Formula  Space group  System  Theory  Result  experiment
scandium indium nitride Sc₂InN₃  Immm  C substitutional on N (site 1 of 2), 1 of 15 replaced  GGA-PBE  calculated widest gap near the Fermi level 0.992 eV; calculated gap between filled and empty levels 0.000 eV  -
Li4MoCrO8  Amm2  neutral Cr-on-Li antisite (site 2 of 3), 28-atom cell  PBE+U  net spin moment of the cell 5 μB; largest spin moment on one atom 3.102 μB  -
magnesium tin sulfide Mg₂SnS₃  Immm  (010) surface, film thickness 5.5 Å  r²SCAN  surface energy 0.2 J/m2  -
rock-salt BaO  Fm-3m  (110) surface, 7.9 Å film  HSE06@PBE  ionization potential 3.9 eV  BaO (Fm-3m): ionisation energy = 5 eV (photoemission threshold)